Simulation summary

Compound & Symmetry & Case & Method & Average DOS within approximately ±0.2 eV of the Fermi level [states/eV per atom] & Spin polarization around the Fermi energy [%] & max. atomic spin moment m_s [μ_B] & Strain energy [meV per atom] & Uniaxial stress (tension positive) [GPa] \\
\hline
CsCoS2 & Immm & -2.4% uniaxial strain along [001] & GGA-PBEsol & 0.696 & -35.69 & 0.466 & 1.185 & -0.555 \\